{"compound": "SnSiO4", "space_group": "Cmmm", "system": "(010) surface, 6.4 Å film", "method": "GGA-PBE", "electron affinity χ [eV]": 5.8}
{"compound": "intermetallic TiAl(010) surface", "space_group": "#12", "system": "thickness t = 7.3 Å", "method": "PET-OMat-S (machine-learned potential)", "specific surface energy [J m⁻²]": 1.8}
{"compound": "MnBi2Te4", "space_group": "R-3m", "system": "sheet, 2 layers", "method": "LDA", "valence band maximum below the vacuum level [eV]": 4.7}
{"compound": "NiH (nickel hydride)", "space_group": "#225", "system": "(001) face, thickness t = 7.4 Å", "method": "GGA-PBE", "vacuum work function [eV]": 4.8}
{"compound": "TiNiGeSi(100) surface", "space_group": "#31", "system": "thickness t = 3.8 Å", "method": "GGA-PBEsol", "electronic density of states near the Fermi level (within about 0.2 eV) [states/eV per atom]": 0.625}
{"compound": "alpha-cristobalite-like CO2", "space_group": "P41212", "system": "Sb substituting for C, 25% Sb", "method": "GGA-PBEsol", "total spin magnetic moment of the cell [μB]": 0.989, "largest on-site spin moment [μB]": 0.154}
{"compound": "MgCdS₂ (magnesium cadmium sulfide)", "space_group": "#156", "system": "(112̄0) face, thickness t = 12.2 Å", "method": "PBE+D3", "remark": "doubtful: it includes the strain energy of another functional's geometry", "specific surface energy [J m⁻²]": 0.6}
{"compound": "SnBi₂Se₂Te₂", "space_group": "#160", "system": "nanosheet, layer count 1", "method": "rev-vdW-DF2", "computed minimum direct band gap [eV]": 0.455}
{"compound": "intermetallic Co₇Al₉", "space_group": "#221", "system": "Zn substituting for Al (next to 7 Al and 7 Co), 1 of 18 replaced", "method": "GGA-PBEsol", "unit cell dimension a [Å]": 5.725, "mean dopant-site bond length (CN = 14) [Å]": 2.646, "volumetric strain based on volume per atom [%]": -0.119}
{"compound": "CdHg₂SeTe₂", "space_group": "#156", "method": "HSE06+D3(BJ)", "computed highest occupied to lowest unoccupied eigenvalue gap [eV]": 0.066}
{"compound": "intermetallic VAuZn₂(110) surface", "space_group": "#123", "system": "thickness t = 5.8 Å", "method": "GGA-PBEsol", "electronic density of states near the Fermi level (within about 0.2 eV) [states/eV per atom]": 0.594}
{"compound": "intermetallic VMoCo₃Ni", "space_group": "#5", "method": "PET-OMat-S (machine-learned potential)", "Voigt–Reuss–Hill shear modulus [GPa]": 84.62, "Young's modulus E in the Hill approximation [GPa]": 223.8, "highest Γ-point phonon frequency of the simulation cell [cm-1]": 286.8, "alloy formation enthalpy from the C2/m parent compounds VMoNi₄ and VMoCo₄ [meV/atom]": 6.254, "Poisson's ratio νH in the Hill approximation": 0.323, "aggregate compressional wave velocity VP [km s⁻¹]": 5.994}
{"compound": "Y₂Sc₂InN₅ (yttrium scandium indium nitride)", "space_group": "#12", "method": "LDA", "electron band mass [mₑ]": 0.35}
{"compound": "Na₂PS₃(110) surface", "space_group": "#12", "system": "thickness t = 11.1 Å", "method": "LAK", "electron affinity χ [eV]": 1.8}
{"compound": "Na6Li2HfO6", "space_group": "P1", "method": "SevenNet-0 (machine-learned potential)", "bulk modulus B [GPa]": 61}
{"compound": "SnSi₃ (tin silicide)", "space_group": "#10", "system": "(100) face, H-terminated 22.8 Å slab", "method": "SCAN", "computed minimum direct band gap [eV]": 0.557}